Calculated properties

DFT-HSE06 predicts that NbPt3 in I4/mmm has an average DOS within approximately ±0.4 eV of the Fermi level of 0.370 states/eV per atom. DFT-r2SCAN predicts that a (10-11)-oriented surface of Ba2Sb2Sr in P-3m1 (t_film = 12.3 Å) has a specific surface energy of 0.43 J m⁻². DFT-r2SCAN gives a Se_Te center in Pd9Sc2Te in P4/mmm (sublattice concentration 1/4) an a of 3.979 Å, a lattice parameter c of 12.17 Å, a mean dopant-site bond length (CN = 12) of 2.931 Å and an atomic volume change ΔΩ/Ω0 of 0.322 %. MACE-MPA-0 (machine-learned potential) gives a Zn_Ag center in Ag2Al4Ga in R-3m (sublattice concentration 1/8) an energy of substitution of 0.28 eV. DFT-PBEsol predicts that a (100) film of TiPdNiAu (about 8 Å thick, with Cu for the outermost Au) has a mean nearest-neighbour distance of 2.576 Å, an out-of-plane distance between the outermost atoms of 5.670 Å and a dNN between a substituted site and the rest of the film of 2.620 Å. r2SCAN+D3(BJ)-ATM predicts that NbS6SnW in Cm has a mean atomic volume of 20.3 Å^3/atom. DFT-r2SCAN predicts that a Vac_Cu^{0} center in Ba3CuIn in C2/m (30-site supercell, all Δμ = 0 relative to the elemental phases) has an E_form of 0.21 eV. DFT-r2SCAN predicts that a (110)-oriented surface of GaInLa2 in P4/mmm (t_film = 10.7 Å) has an average DOS within approximately ±0.2 eV of the Fermi level of 0.834 states/eV per atom. DFT-r2SCAN gives AlIn4Ti5 in P4/mmm a computed energy band gap of 0.00 eV. MEAM (force field) gives a (110)-oriented surface of Ni5Pd4 in I4/mmm (t_film = 11.0 Å) a specific surface energy of 1.68 J m⁻². DFT-HSE06 gives a Na_Ca center in Al4AuCa2Pd3 in P-4m2 (sublattice concentration 1/8) an average DOS within approximately ±0.4 eV of the Fermi level of 0.379 states/eV per atom. DFT-r2SCAN gives a Sb_Ti center in r-Al2Ti (sublattice concentration 1/8) an average DOS within approximately ±0.4 eV of the Fermi level of 0.487 states/eV per atom.